Within r2SCAN+rVV10, the reaction Hf(NMe2)4 → Hf(NMe2)3* + NMe2* (Hf(NMe2)4 = tetrakis(dimethylamido)hafnium) at a full inhibitor layer of trimethoxy(propyl)silane (bound by Si(nPr)(OMe)3 → SiC6H15O3* + ½ H2; 1.9 per nm²) on bare Ru(0001) (1.57 nm² cell) (remark: not checked against measurements; from a constrained structure, not a true saddle) is found to have a transition-state energy referenced to the reactants at infinite separation of 1.89 eV, a reaction barrier from the adsorbed state of 2.68 eV and a change in transition-state energy on inhibition, inhibited minus uninhibited, most favourable site on each surface of 5.08 eV.

the reaction Ni(Me-amd)2* → Ni(CH3NC(CH3)NCH2)(Me-amd)* + H* on Ni/Si-terminated NiSi(111) (Me-amd: N,N'-dimethylacetamidinate) was studied in rev-vdW-DF2 (remark: this method puts whole depositions too far uphill), where its ΔEr (each adsorbed species calculated separately) equals -1.02 eV.

gaseous BMe(NH2)2 was studied in PBE0-D3(BJ), where its B-L bond length (L bound through C) equals 1.581 Å, its B-L bond length (L bound through N) equals 1.416 Å, its intrinsic atomic orbital charge on the central B equals 0.40 e and its q(B) of the central atom from Bader analysis equals 2.17 e.

Within rev-vdW-DF2//r2SCAN+rVV10, NH on am-Al₂O₃ with a surface OH concentration of 7.2×10¹⁴ cm⁻² (coverage 0.90 per nm², reacted: NH2 (with H from the surface, on O)) (remark: not checked against measurements; one small patch, and a learned potential made the glass; the surface is metastable, as it has a lower form; other products may be lower) is found to have a reactive chemisorption energy, gas-phase reference (negative = exothermic) of -2.42 eV.

Within HSE06 on r2SCAN geometries, a Zn atom (neighbours O at 1.92, 1.94, 2.02 and 2.03 Å; nearest metal Ga at 3.06 Å; 2.67 Å from the defect) at interstitial H (charge +1; as a hydroxyl; nearest metals Zn at 2.5 Å, Zn at 2.5 Å, In at 2.6 Å, Zn at 2.7 Å and Ga at 3.1 Å) in InGaZnO₄ in the amorphous phase (remark: such values missed their lab check; a learned potential made the glass; includes a lasting rearrangement of the glass) is found to have a QCC C_Q for Zn-67 of 23.7 MHz and a quadrupolar asymmetry of 0.57.

Within rev-vdW-DF2 on r2SCAN+rVV10 geometries, one Al atom on free-standing pristine monolayer h-BN, at 4% biaxial tension (remark: not checked against measurements) is found to have a cross-layer diffusion barrier starting at the landing site of 5.00 eV.

Pd on Al's site in zinc-blende AlAs in F-43m was studied in r2SCAN with HSE06 band edges (remark: such peaks were too low in GaN), where its luminescence band maximum for radiative capture of an electron by the defect with charge 0 equals 0.98 eV.

Within r2SCAN+rVV10, Rh5 cluster adsorbed on clean AlN(101̄0) (lowest heaped or upright form) is found to have a shortest Rh-Rh bond length in the cluster of 2.43 Å, a shortest distance to a surface N atom of 2.19 Å, a sum of the Bader charges of the cluster atoms of -0.70 e, a net Hirshfeld spin moment of the cluster of 5.0 μ_B and a cluster–support adhesion energy, E_adh (gas-phase cluster fixed in the adsorbed geometry as reference, positive for binding) of 8.68 eV.

initially bare MgO(100) with 8.5 O per nm² removed and 2 F put in place of each (1.41 nm² cell) was studied in HSE06//r2SCAN+rVV10 (remark: a rebuilt layer, which a real surface needn't reach), where its vacuum-level shift ΔE_vac from the unmodified surface, with the slab-interior potential as reference equals 1.76 eV.

Within rev-vdW-DF2, an adlayer of ZrCp on Si-terminated ZrSi2(021) (axes c < a < b) (0.92 nm² cell) is found to have a work function Φ at 4.4 nm⁻² of 3.16 eV and a q_Bader per adsorbate (average, 4.4 nm⁻²) of 0.63 e.

Within scalar-relativistic CCSD(T), an isolated pair of neutral Co and Rh atoms (lowest electronic state found, relative to the separate atoms) (remark: not checked against measurements) is found to have an energy relative to the separated atoms at R = 0.7 Å of 548.0 eV, an energy relative to the separated atoms at R = 0.8 Å of 310.5 eV, an energy relative to the separated atoms at R = 0.9 Å of 182.9 eV, an energy relative to the separated atoms at R = 1 Å of 109.9 eV, an energy relative to the separated atoms at R = 1.1 Å of 66.35 eV and an energy relative to the separated atoms at R = 1.2 Å of 39.73 eV.

Within r2SCAN+rVV10, a Pbcn HfO₂ (111) slab in vacuum (5 cation layers) (indexed on a 4.9 × 5.7 × 5.2 Å cell, at -1.5% biaxial strain, bare) (remark: this method missed its lab check; the film left that phase as it relaxed, and what it became depends on the search) is found to have a surface relaxation of the metal-layer spacing d_1,2 compared with the bulk crystal (first layer outermost, mean of both surfaces) of -6.7 % and a surface relaxation of the metal-layer spacing d_2,3 compared with the bulk crystal (first layer outermost, mean of both surfaces) of -6.6 %.